First-principles data

formula & case & method & remark & Arrhenius activation energy for desorption of the gaseous product at 250 °C [eV] & base-10 logarithm of the product desorption rate constant in s⁻¹ at 250 °C \\
\hline
amorphous HfO$_2$ slab terminated by 6.7 F per nm² & reaction F* + Hf(NEtMe)4 → NEtMe* + HfF(NEtMe)3 (Hf(NEtMe)4 = tetrakis(ethylmethylamido)hafnium), 1.19 nm² periodic slab, gas held at 10 Pa & transition-state theory on HSE06-D3(BJ)//r2SCAN+rVV10 & not checked against measurements; one patch of a glass that a learned potential made; the slab has a lower form & 2.01 & 2.9 \\
a-SiO$_2$ slab with 4.1 surface OH per nm² & reaction O-H* + Mo(MeCp)(CO)2(NO) → O-Mo(CO)2(NO)* + MeCpH (Mo(MeCp)(CO)2(NO) = dicarbonyl(methylcyclopentadienyl)(nitrosyl)molybdenum) at a full inhibitor layer of bis(dimethylamino)dimethylsilane (bound by SiMe2(NMe2)2 + H* → SiC4H12N* + C2H7N; 2.1 per nm²), less one molecule per cell,, 1.45 nm² periodic slab, gas held at 10 Pa & transition-state theory on HSE06-D3(BJ)//r2SCAN+rVV10 & not checked against measurements; one patch of a glass that a learned potential made; the reference layer relaxed to a lower form; the slab has a lower form; with estimated vibrations & 0.98 & 8.2 \\
β-Si3N4(0001) with 6.0 OH and 6.0 NH per nm², carrying the product of O-H* + Mo(C6H6)2 → O-Mo(C6H6)(C6H6·H)* & reaction Mo(C6H6)(C6H6·H)* + H2 → Mo(C6H6·H)(H2)* + C6H6 (with the co-reactant's H-H bond parted), 1.50 nm² cell, gas at 10 Pa & transition-state theory on optB88-vdW//r2SCAN+rVV10 & not checked against measurements; the slab has a lower form & 0.33 & 11.5 \\